First-principles data

vdW-DF3-opt1 gives the (10-10) surface of HfIrIn (P-62m) (22.1 Å film) (remark: doubtful: it includes the strain energy of another functional's geometry) a surface energy of 2.00 J/m².

PET-OMat-S (machine-learned potential) predicts that a Sc3Ru2Ir(10-10) slab (#164) (7.8 Å film) has a surface energy of 2.04 J/m².